DFT results

## Ge(SeO3)2 (P21/c)
r2SCAN results
formation energy from the elements: -1.1 eV per atom

## La3Al4Si6 (P-3m1, #164)
r2SCAN results
formation energy from the elements: -0.5 eV per atom

## CsNa2AsO4 (I-42m, #121)
r2SCAN+rVV10 results
formation energy from the elements: -1.9 eV per atom

## Ti5CN4 (R-3m, #166)
r2SCAN+rVV10 results
formation energy from the elements: -1.8 eV per atom

## Zn2SiS4 (I-4, #82)
HSE06 results
formation energy from the elements: -0.8 eV per atom

## Ba2LaAg5S6 (C2/m)
r2SCAN results
formation energy from the elements: -1.3 eV per atom

## AgOF (P-1, #2)
r2SCAN results
formation energy from the elements: -0.7 eV per atom

## La5CoPb3 (P63/mcm, #193)
r2SCAN results
formation energy from the elements: -0.6 eV per atom

## MnGe2Se4 (Pnma)
r2SCAN results
formation energy from the elements: -0.4 eV per atom

## Hf2ZrC3 (P-3m1, #164)
r2SCAN results
formation energy from the elements: -1.1 eV per atom

## Au2GaBS4 (I-4, #82)
r2SCAN+rVV10 results
formation energy from the elements: -0.3 eV per atom

## In5P3S3 (Cm, #8)
r2SCAN results
formation energy from the elements: -0.5 eV per atom